First-principles data

Calculations on Al3Ag (P4/mmm) with DFT-PBEsol yield an atomic volume of 16.3 Å^3/atom.